When the (10-11) surface of Sc5Sn3 (space group P63/mcm) (ending in Sc over Sn) is calculated with DFT (r2SCAN), the vacuum work function is 3.5 eV.